Task: estimate the r²SCAN result for MgRhAgIn in F4̄3m.
Answer: modulus of rigidity (G) 33.8 GPa, Young's modulus of elasticity 92.3 GPa, ν 0.37, crystallographic density Dx 8.56 g cm⁻³, hydrostatic bulk modulus 116 GPa and universal anisotropic index 5.4

Q: What does r²SCAN give for CoPtSn₄ in P4/mmm?
A: The number of electrons in occupied 3d states per Co atom is 8.1, the Co 3d-band center vs. EF (occupied states) is -1.53 eV, the number of electrons in occupied 5d states per Pt atom is 9.0, the Pt 5d-band center vs. EF (occupied states) is -4.12 eV, the number of electrons in occupied 5s states per Sn atom is 1.4 and the Sn 5s-band center vs. EF (occupied states) is -7.79 eV.

Q: What does GW (G0W0@r²SCAN) give for CdAl₄As₄Se in R3m?
A: The calculated energy band gap is 2.62 eV.

Q: What does r²SCAN+rVV10 shifted to the HSE06 gap give for BaLaCuTe₃ in P2₁/m?
A: The long-wavelength refractive index is 2.71, the electronic dielectric constant is 7.32, the real part of the complex refractive index at 589 nm is 3.13, the Δn (long-wavelength limit) is 0.128, the birefringence at a wavelength of 589 nm is 0.267 and the energy at which direct absorption first reaches 1 per micrometre is 2.02 eV.